{"compound": "rhombohedral Sc2Mg2Cu3", "space_group": "R-3m, No. 166", "method": "r2SCAN", "orbital-resolved DOS at E_F for Sc 3d (eV⁻¹ per Sc atom)": 0.84, "orbital-resolved DOS at E_F for Cu 3d (eV⁻¹ per Cu atom)": 0.079}